Simulation summary

PBE run on Cu₂Mn in P3̄m1, (0001) surface plane, t_film = 6.2 Å (remark: doubtful) finished: surface energy = 1.57 J/m²